Calculated properties

With DFT (r2SCAN), we obtain for CoTa₃S₆ (P6₃22, hexagonal) (remark: the magnetic order is undecided) a magnetic moment of 0.00 μB per atom.
With DFT (r2SCAN), we obtain for MgRh₂Si (Fm-3m, cubic) a magnetic moment of 0.00 μB per atom.
Calculations on La₂ZnNiO₆ (R-3, rhombohedral) with r2SCAN+U yield a magnetic moment of 0.00 μB per atom.
Calculations on chalcopyrite LiInSe2 (I-42d) with hybrid DFT (HSE06) yield a magnetic moment of 0.00 μB per atom.
With DFT (r2SCAN), we obtain for SbO2(OH) (P21/c) a magnetic moment of 0.00 μB per atom.
With hybrid DFT (HSE06), we obtain for AgBC4N4 (P-43m) a magnetic moment of 0.00 μB per atom.
Calculations on Bi₂S₆O₂₁ (P-1, triclinic) with DFT (r2SCAN) yield a magnetic moment of 0.00 μB per atom.
With r2SCAN+U, we obtain for La3VO6 (Cmc21) (remark: the magnetic order is undecided) a magnetic moment of 0.20 μB per atom.
With DFT (r2SCAN), we obtain for CaPd₂As (Pnma, orthorhombic) a magnetic moment of 0.00 μB per atom.
Calculations on Ba₃WN₄ (Pbca, orthorhombic) with DFT (r2SCAN) yield a magnetic moment of 0.00 μB per atom.
Calculations on Dy5Pb3N (P63/mcm) with r2SCAN+rVV10 (remark: 4f moments left out) yield a magnetic moment of 0.00 μB per atom.
Calculations on Mn₃Ni₅ (Cmmm, orthorhombic) with DFT (r2SCAN) yield a magnetic moment of 0.74 μB per atom.
Calculations on ZnAs2 (P21/c) with r2SCAN+rVV10 yield a magnetic moment of 0.00 μB per atom.
Calculations on AgSbO₃ (C2/m, monoclinic) with DFT (r2SCAN) yield a magnetic moment of 0.00 μB per atom.
With DFT (r2SCAN), we obtain for FeCo₃ (P-6m2, hexagonal) a magnetic moment of 2.01 μB per atom.
With DFT (r2SCAN), we obtain for CoIrO₄ (Cmmm, orthorhombic) a magnetic moment of 0.00 μB per atom.